Computed values

crystal & symmetry & case & functional & remark & surface energy [J/m²] \\
\hline
Cu4Al & I4/m & (101) surface, 9.2 Å film & rev-vdW-DF2 & doubtful: it includes the strain energy of another functional's geometry & 1.81 \\
Mo3ZrC2N2 & C2/m & (010) facet, 5.9 Å thick & r2SCAN meta-GGA & - & 2.44 \\
AlHf4P & P4/mcc & (101) facet, 8.2 Å thick & r2SCAN meta-GGA & - & 2.06 \\
CaTlSbCl6 & P312 & (11-20) surface, 7.0 Å film & mBEEF & doubtful: it includes the strain energy of another functional's geometry & 0.20 \\
VMg4O5 & I4/m & (001) facet, 4.2 Å thick & PBEsol+SOC & not the ground state; doubtful: it includes the strain energy of another functional's geometry & 1.07 \\
InAuZr & P63mc & (11-20) facet, 4.6 Å thick & DFT (PBEsol) & - & 1.34 \\
Gd2S3-type Sc2O3 & - & (100) facet, 8.4 Å thick & r2SCAN meta-GGA & - & 0.79 \\
Mg2HgZnS4 & I-42m & (100) surface, 14.2 Å film & OFR2 & doubtful: it includes the strain energy of another functional's geometry & 1.00 \\
CuPt2 & R-3m & (0001) facet, 13.2 Å thick & PET-OMAD-S (machine-learned potential) & - & 1.10 \\
Ba4SbI5 & C2/m & (010) surface, 10.1 Å film & optPBE-vdW & doubtful: it includes the strain energy of another functional's geometry & 0.39 \\
Ta8Pd & I4/mmm & (100) surface, 19.3 Å film & DFT-LDA & doubtful: it includes the strain energy of another functional's geometry & 3.75 \\
Al6Sc2Y & P6/mmm & (10-10) facet, 20.1 Å thick & DFT-LDA & doubtful: it includes the strain energy of another functional's geometry & 1.48 \\
CuSr2 & C2/m & (010) facet, 8.6 Å thick & SevenNet-l3i5 (machine-learned potential) & - & 0.30 \\
In3Zn2 & P4/mbm & (100) facet, 10.8 Å thick & r²SCAN+SOC & doubtful: it includes the strain energy of another functional's geometry & 0.53 \\
rutile-type CaCl2 & - & (101) facet, 6.9 Å thick & HSE06 hybrid DFT & - & 0.28 \\
Cd4AsSe2I & I-42m & (100) facet, 9.3 Å thick & HSE06 hybrid DFT & - & 0.36 \\
Pd3Co & R-3m & (11-20) facet, 8.1 Å thick & DFT (PBEsol) & - & 2.03 \\
NiRuW2 & I4/mmm & (100) facet, 7.6 Å thick & r2SCAN meta-GGA & - & 3.37 \\
Cd2Zn2S3Se & R3m & (11-20) surface, 10.0 Å film & Stillinger-Weber (force field) & - & 0.95 \\
Sn2Pb3Se2Te3 & C2/m & (100) facet, 19.1 Å thick & SevenNet-0 (machine-learned potential) & - & 0.22 \\
Cu2CaAs2 & P4/nmm & (100) facet, 4.1 Å thick & DFT (PBEsol) & - & 0.77 \\
Cd3LiRbO4 & Cm & (010) facet, 7.3 Å thick & DFT (PBEsol) & - & 0.75 \\
Fe2C & Pbcm & (010) surface, 4.9 Å film & DFT (PBEsol) & - & 3.36 \\
Y6SbTe3S2 & C2/m & (010) facet, 6.2 Å thick & HISS & doubtful: it includes the strain energy of another functional's geometry & 0.93 \\
NiLaSrO4 & I4mm & (100) facet, 5.7 Å thick & HSE06 hybrid DFT & doubtful: it includes the strain energy of another functional's geometry & 1.25 \\
Pd2CeSi2 & I4/mmm & (100) facet, 6.2 Å thick & r2SCAN meta-GGA & doubtful: it includes the strain energy of another functional's geometry & 1.51 \\
Cd3S2Te & P63mc & (10-10) surface, 7.4 Å film & HSE06 hybrid DFT & - & 0.23 \\
CdTlSbBr6 & P312 & (11-20) facet, 10.7 Å thick & HISS & doubtful: it includes the strain energy of another functional's geometry & 0.08 \\
PdSe & P42/mmc & (101) facet, 12.7 Å thick & DFT-LDA & doubtful: it includes the strain energy of another functional's geometry & 0.62 \\
Hf2Rh6C & Fm-3m & (111) surface, 4.6 Å film & DFT (PBEsol) & - & 2.53 \\
FeTi4 & I4/m & (101) facet, 11.0 Å thick & r2SCAN meta-GGA & - & 2.34 \\
Y3Te2S2 & C2/m & (001) facet, 14.4 Å thick & HSE06 hybrid DFT & doubtful: it includes the strain energy of another functional's geometry & 0.35 \\